Calculated properties

According to r2SCAN+rVV10, CeRbTeS (R3m) has a nearest-neighbour Ce–S distance of 2.91 Å, a nearest-neighbour Ce–Te distance of 3.19 Å and a nearest-neighbour Rb–S distance of 3.43 Å.
At the r2SCAN+rVV10 level, PbSb4S7 (P2_1/m) shows a nearest-neighbour Sb–S distance of 2.42 Å and a nearest-neighbour Pb–S distance of 2.81 Å.
According to r²SCAN, Sc4Ge2C (I4/mmm) has a nearest-neighbour Sc–C distance of 2.16 Å and a nearest-neighbour Sc–Ge distance of 2.79 Å.
At the r²SCAN level, NiRuRhIr (R3m) shows a nearest-neighbour Ni–Ir distance of 2.58 Å, a nearest-neighbour Ni–Rh distance of 2.60 Å and a nearest-neighbour Ru–Ir distance of 2.65 Å.
According to r²SCAN, ZrCu2TeSeS (C2/m) has a nearest-neighbour Cu–S distance of 2.31 Å, a nearest-neighbour Zr–S distance of 2.41 Å, a nearest-neighbour Cu–Se distance of 2.48 Å and a nearest-neighbour Cu–Te distance of 2.56 Å.
At the r²SCAN level, the Ba-Ni compound BaNi3 (P6_3/mmc) shows a distance between nearest nickel atoms of 2.37 Å and a nearest-neighbour Ba–Ni distance of 2.86 Å.
At the r²SCAN level, the Ta-Fe-Pd-Sn compound Ta2FePdSn2 (I-42d) shows a nearest-neighbour Ta–Fe distance of 2.56 Å, a nearest-neighbour Fe–Sn distance of 2.60 Å and a nearest-neighbour Pd–Sn distance of 2.65 Å.
At the r²SCAN level, Ag2PbBiF8 (silver lead bismuth fluoride) (P-1) shows a nearest-neighbour Ag–F distance of 2.20 Å, a nearest-neighbour Bi–F distance of 2.32 Å and a nearest-neighbour Pb–F distance of 2.49 Å.
At the r2SCAN+rVV10 level, Cs2ThBrCl5 (I4mm) shows a nearest-neighbour Th–Cl distance of 2.68 Å, a nearest-neighbour Th–Br distance of 2.84 Å and a nearest-neighbour Cs–Cl distance of 3.77 Å.
According to r²SCAN, MoCrB2 (I41md) has a distance between nearest boron atoms of 1.82 Å, a nearest-neighbour Cr–B distance of 2.22 Å and a nearest-neighbour Mo–B distance of 2.27 Å.
At the r²SCAN level, the Sc-Mg-Sn compound ScMg2Sn2 (Cmcm) shows a nearest-neighbour Mg–Sn distance of 2.96 Å, a distance between nearest tin atoms of 3.06 Å and a nearest-neighbour Sc–Sn distance of 3.11 Å.
At the r²SCAN level, Cu5O12As2 (P-1) shows a nearest-neighbour As–O distance of 1.65 Å and a nearest-neighbour Cu–O distance of 1.83 Å.
At the r²SCAN level, the Ca-Mg-Hf compound CaMg14Hf (P4/mmm) shows a distance between nearest magnesium atoms of 3.02 Å, a nearest-neighbour Mg–Hf distance of 3.11 Å and a nearest-neighbour Ca–Mg distance of 3.27 Å.
According to r2SCAN+rVV10, NaCuIn2Te4 (sodium copper indium telluride) (I-4) has a nearest-neighbour Cu–Te distance of 2.60 Å, a nearest-neighbour In–Te distance of 2.81 Å and a nearest-neighbour Na–Te distance of 2.95 Å.
At the r²SCAN level, Rb4Tc6S13 (rubidium technetium sulfide) (C2/c) shows a distance between nearest sulfur atoms of 2.09 Å, a nearest-neighbour Tc–S distance of 2.37 Å and a nearest-neighbour Rb–S distance of 3.20 Å.
At the r2SCAN+rVV10 level, CaSc4Sb5 (calcium scandium antimonide) (Immm) shows a nearest-neighbour Sc–Sb distance of 2.89 Å and a nearest-neighbour Ca–Sb distance of 2.98 Å.
According to r²SCAN, Zr3Pd12Ag (P4/mmm) has a nearest-neighbour Zr–Pd distance of 2.74 Å, a distance between nearest palladium atoms of 2.81 Å and a nearest-neighbour Pd–Ag distance of 2.82 Å.
According to r²SCAN, the Ni-Ru-Pt compound NiRuPt2 (I4/mmm) has a nearest-neighbour Ni–Ru distance of 2.68 Å and a distance between nearest platinum atoms of 2.68 Å.
According to r²SCAN, AlTi4S8 (aluminum titanium sulfide) (R-3m) has a nearest-neighbour Ti–S distance of 2.41 Å and a nearest-neighbour Al–S distance of 2.44 Å.
According to r2SCAN+rVV10, KMgZnCl5 (C2/c) has a nearest-neighbour Zn–Cl distance of 2.26 Å, a nearest-neighbour Mg–Cl distance of 2.40 Å and a nearest-neighbour K–Cl distance of 3.06 Å.
At the r2SCAN+rVV10 level, CsPbPuI6 (P312) shows a nearest-neighbour Pu–I distance of 3.11 Å, a nearest-neighbour Pb–I distance of 3.22 Å and a nearest-neighbour Cs–I distance of 3.76 Å.
At the r²SCAN level, Na2B2S5 (Pnma) shows a nearest-neighbour B–S distance of 1.77 Å and a nearest-neighbour Na–S distance of 2.83 Å.
According to r²SCAN, Li3Ce2YSe6 (lithium cerium yttrium selenide) (C2/m) has a nearest-neighbour Li–Se distance of 2.80 Å, a nearest-neighbour Y–Se distance of 2.87 Å and a nearest-neighbour Ce–Se distance of 2.97 Å.
At the r²SCAN level, the Ti-Au-Ga compound Ti2Au2Ga (Cmmm) shows a nearest-neighbour Ti–Ga distance of 2.77 Å and a nearest-neighbour Ti–Au distance of 2.81 Å.
At the r2SCAN+U level, Rb2CuCl4·2H2O (P4_2/mnm) shows a nearest-neighbour O–H distance of 0.98 Å, a nearest-neighbour Cu–O distance of 1.96 Å, a nearest-neighbour H–Cl distance of 2.13 Å, a nearest-neighbour Cu–Cl distance of 2.27 Å and a nearest-neighbour Rb–Cl distance of 3.38 Å.
At the r²SCAN level, the Y-Ga-Sn compound Y3Ga2Sn2 (Immm) shows a distance between nearest gallium atoms of 2.38 Å, a nearest-neighbour Ga–Sn distance of 2.66 Å, a nearest-neighbour Y–Sn distance of 3.10 Å and a nearest-neighbour Y–Ga distance of 3.13 Å.
At the r2SCAN+rVV10 level, La3GaTe2 (lanthanum gallium telluride) (Fddd) shows a nearest-neighbour La–Ga distance of 3.09 Å and a nearest-neighbour La–Te distance of 3.22 Å.
According to r²SCAN, the Ca-La-Zn compound CaLa5Zn4 (P4/mmm) has a nearest-neighbour La–Zn distance of 3.18 Å and a distance between nearest calcium atoms of 3.79 Å.
At the r²SCAN level, the Cu-Au-Zn compound Cu2AuZn (I-4m2) shows a nearest-neighbour Cu–Au distance of 2.67 Å and a nearest-neighbour Cu–Zn distance of 2.67 Å.
At the r²SCAN level, Na5Li3Ti5O14 (sodium lithium titanium oxide) (P1) shows a nearest-neighbour Ti–O distance of 1.82 Å, a nearest-neighbour Li–O distance of 2.03 Å and a nearest-neighbour Na–O distance of 2.25 Å.
According to r²SCAN, the Cs-K compound Cs6K7 (P6_3/mmc) has a distance between nearest potassium atoms of 4.63 Å, a distance between nearest cesium atoms of 4.95 Å and a nearest-neighbour Cs–K distance of 5.14 Å.
According to r²SCAN, YCo2B2 (yttrium cobalt boride) (I4/mmm) has a nearest-neighbour Co–B distance of 1.98 Å and a nearest-neighbour Y–B distance of 2.89 Å.